Calculated properties

- N on O's site in amorphous InGaZnO4 (cooled at 3 K/ps), at an O site originally bonded to Zn at 1.98 Å, In at 2.15 Å, In at 2.17 Å, In at 2.19 Å: DD-PBE0 (remark: a learned potential made the glass; not checked against measurements, and a related check on crystals missed; a single hole may be bound too weakly; one site in one model) U_eff 0.02 eV